{"formula": "surface reaction CH3CHCH* → CH2CHCH* + H* on the Si-terminated MnP-type RhSi(011) surface (axes b < a < c)", "xc": "RPBE//rev-vdW-DF2", "energy barrier for the surface reaction from the adsorbed initial state [eV]": 1.23}
{"formula": "splitting of chemisorbed CH3CH(CH3)NCH2 into adsorbed CH3CH(CH3)NCH and a hydrogen adatom on Si-terminated CoSi2(111)", "xc": "optB88-vdW//rev-vdW-DF2", "remark": "the same calculation in rev-vdW-DF2 missed its lab check", "energy barrier for the surface reaction from the adsorbed initial state [eV]": 0.70, "transition-state energy referenced to the vapor-phase reactant [eV]": -0.80}
{"formula": "decomposition of surface-bound O2 to 2 surface-bound oxygen atoms on the Ir(211) facet", "xc": "optB88-vdW//rev-vdW-DF2", "remark": "the same calculation in rev-vdW-DF2 missed its lab check; it probably has a faster way to split; the top lies below the separated reactants or products", "energy barrier for the surface reaction from the adsorbed initial state [eV]": -0.01, "transition-state energy referenced to the vapor-phase reactant [eV]": -2.58}
{"formula": "splitting of chemisorbed CHNH into adsorbed HCN and a hydrogen adatom on Si-terminated NbSi2(10-12)", "xc": "optB88-vdW//rev-vdW-DF2", "remark": "the same calculation in rev-vdW-DF2 missed its lab check; the surface itself rearranges", "energy barrier for the surface reaction from the adsorbed initial state [eV]": 0.96}
{"formula": "PFO* dissociation to PF* + O* at the (211) surface of rhodium", "xc": "RPBE//rev-vdW-DF2", "remark": "the barrier may be too low, as DFT didn't follow the whole path", "energy barrier for the surface reaction from the adsorbed initial state [eV]": 0.84}
{"formula": "reaction AlCpCl2* → AlCpCl* + Cl* on Al-terminated γ-TiAl(110)", "xc": "optB88-vdW//rev-vdW-DF2", "remark": "the same calculation in rev-vdW-DF2 missed its lab check; the top lies below the separated reactants or products", "energy barrier for the surface reaction from the adsorbed initial state [eV]": 0.14, "transition-state energy referenced to the vapor-phase reactant [eV]": -1.92}
{"formula": "reaction cyclo[C(CCH)CHCHCHCHCH]* → cyclo[C(CCH)CCHCHCHCH]* + H* on Mo(110) precovered with 10.7 O per nm²", "case": "1.12 nm² cell", "xc": "RPBE//rev-vdW-DF2", "remark": "the layer rearranges into a higher form than its reference, and a lower one may exist; the layer has a lower arrangement that the search missed", "energy barrier for the surface reaction from the adsorbed initial state [eV]": 1.29}
{"formula": "the reaction Hdmpd* → dmpd* + H* on Ru(10-11)", "case": "Hdmpd: 2,4-dimethyl-1,3-pentadiene, dmpd: 2,4-dimethylpentadienyl", "xc": "rev-vdW-DF2", "remark": "this method missed its lab check", "energy barrier for the surface reaction from the adsorbed initial state [eV]": 0.38, "transition-state energy referenced to the vapor-phase reactant [eV]": -2.38}
{"formula": "Al(CH2CHCH2)(CH3)2* → Al(CH3)2* + CH2CHCH2* on Al/Co-terminated CoAl(110)", "xc": "rev-vdW-DF2", "remark": "this method missed its lab check; a bond is so stretched that an adsorbate may be little more than its pieces; only an estimate, as no saddle converged", "energy barrier for the surface reaction from the adsorbed initial state [eV]": 0.07}
{"formula": "Ta(CH3)(NH2)Cl2* → Ta(NH2)Cl2* + CH3* on TaN(10-11) (ε phase, N-term.)", "xc": "rev-vdW-DF2", "remark": "this method missed its lab check; the barrier may be too low, as DFT didn't follow the whole path", "energy barrier for the surface reaction from the adsorbed initial state [eV]": 0.58}
{"formula": "the reaction CH2OH* → CHOH* + H* on Si-terminated C54-TiSi2(111)", "xc": "RPBE//rev-vdW-DF2", "energy barrier for the surface reaction from the adsorbed initial state [eV]": 0.87}
{"formula": "the reaction Co(EtCp)* → Co(cyclo[C(CHCH3)CHCHCHCH])* + H* on Co(0001)", "xc": "r2SCAN+rVV10//rev-vdW-DF2", "remark": "the same calculation in rev-vdW-DF2 missed its lab check; the barrier may be too low, as DFT didn't follow the whole path", "energy barrier for the surface reaction from the adsorbed initial state [eV]": 0.96}
{"formula": "reaction Cu(cod)* → Cu(cyclo[CH2CH2CHCHCH2CHCHCH])* + H* on Al-terminated θ-CuAl2(001)", "case": "cod: 1,5-cyclooctadiene", "xc": "optB88-vdW//rev-vdW-DF2", "remark": "the same calculation in rev-vdW-DF2 missed its lab check; the barrier may be too low, as DFT didn't follow the whole path", "energy barrier for the surface reaction from the adsorbed initial state [eV]": 1.27}
{"formula": "surface reaction Ni(PF3)3_ads → Ni(PF3)2_ads + PF3_ads on NiSi2(111), Si termination", "xc": "optB88-vdW//rev-vdW-DF2", "remark": "the same calculation in rev-vdW-DF2 missed its lab check; the saddle has no imaginary mode on a rigid slab", "energy barrier for the surface reaction from the adsorbed initial state [eV]": 0.11}
{"formula": "Al(C2H5)3Cl* → Al(C2H5)2Cl* + C2H5* on Al/Ni-terminated NiAl(110)", "xc": "r2SCAN+rVV10//rev-vdW-DF2", "remark": "the same calculation in rev-vdW-DF2 missed its lab check", "energy barrier for the surface reaction from the adsorbed initial state [eV]": 0.50}
{"formula": "dissociation of adsorbed Al(N(CH3)2)2F into adsorbed Al(N(CH3)2)2 and F on Al-terminated RuAl(100)", "xc": "r2SCAN+rVV10//rev-vdW-DF2", "remark": "the same calculation in rev-vdW-DF2 missed its lab check", "energy barrier for the surface reaction from the adsorbed initial state [eV]": 1.42, "transition-state energy referenced to the vapor-phase reactant [eV]": -2.28}
{"formula": "surface reaction CH3C(C)CH_ads → CH3CC_ads + CH_ads on Mo5Si3(110), Si termination", "xc": "optB88-vdW//rev-vdW-DF2", "remark": "the same calculation in rev-vdW-DF2 missed its lab check", "energy barrier for the surface reaction from the adsorbed initial state [eV]": 0.82}
{"formula": "MoO2Cl2(ads) → MoO2Cl(ads) + Cl(ads) on hexagonal MoSi2(10-11) (Si termination)", "xc": "optB88-vdW//rev-vdW-DF2", "remark": "the same calculation in rev-vdW-DF2 missed its lab check", "energy barrier for the surface reaction from the adsorbed initial state [eV]": 0.17, "transition-state energy referenced to the vapor-phase reactant [eV]": -3.15}
{"formula": "OCHC(O)O* dissociation to OC(O)CO* + H* at the (111) surface of copper", "xc": "RPBE//rev-vdW-DF2", "energy barrier for the surface reaction from the adsorbed initial state [eV]": 1.50}
{"formula": "decomposition of chemisorbed or physisorbed HCO to surface-bound CO and H on Al/Rh-terminated RhAl(110)", "xc": "optB88-vdW//rev-vdW-DF2", "remark": "the same calculation in rev-vdW-DF2 missed its lab check", "energy barrier for the surface reaction from the adsorbed initial state [eV]": 0.76}
{"formula": "dissociation step Mo(NH)(CO)3(ad) → Mo(CO)3(ad) + NH(ad) on β-Mo2N(001) with mixed Mo/N termination", "xc": "rev-vdW-DF2", "remark": "this method missed its lab check", "energy barrier for the surface reaction from the adsorbed initial state [eV]": 0.64}
{"formula": "the reaction SiClI2* → SiClI* + I* on Si-terminated Mo3Si(110)", "xc": "optB88-vdW//rev-vdW-DF2", "remark": "the same calculation in rev-vdW-DF2 missed its lab check", "energy barrier for the surface reaction from the adsorbed initial state [eV]": 0.20}
{"formula": "CH2C_ads → CHC_ads + H_ads on silicon-terminated tetragonal WSi2(112)", "xc": "RPBE//rev-vdW-DF2", "remark": "the surface itself rearranges", "energy barrier for the surface reaction from the adsorbed initial state [eV]": 1.09}
{"formula": "elementary step Al(CH3CH(CH2)CH3)2(Me-amd)* → Al(CH3CH(CH2)CH3)(Me-amd)* + CH3CH(CH2)CH3* over IrAl(110) with mixed Al/Ir termination", "case": "Me-amd: N,N'-dimethylacetamidinate", "xc": "RPBE//rev-vdW-DF2", "energy barrier for the surface reaction from the adsorbed initial state [eV]": 0.20, "transition-state energy referenced to the vapor-phase reactant [eV]": 0.28}
{"formula": "reaction Sc(CH3)Cp2* → ScCp2* + CH3* on Al/Sc-terminated Al3Sc(111)", "xc": "optB88-vdW//rev-vdW-DF2", "remark": "the same calculation in rev-vdW-DF2 missed its lab check; the barrier may be far too high, as the path may not begin at the reactant's lowest pose; the saddle is mainly another motion than the bond's breaking", "energy barrier for the surface reaction from the adsorbed initial state [eV]": 0.71}
{"formula": "the reaction AlHCl2* → AlHCl* + Cl* on Ni(111)", "xc": "rev-vdW-DF2", "remark": "this method missed its lab check; DFT didn't follow the whole path", "energy barrier for the surface reaction from the adsorbed initial state [eV]": 0.02, "transition-state energy referenced to the vapor-phase reactant [eV]": -1.72}
{"formula": "reaction cyclo[CH(SiH)CHCHCHCH]* → cyclo[CH(Si)CHCHCHCH]* + H* on Si-terminated TaSi2(10-12)", "xc": "optB88-vdW//rev-vdW-DF2", "remark": "the same calculation in rev-vdW-DF2 missed its lab check", "energy barrier for the surface reaction from the adsorbed initial state [eV]": 0.04}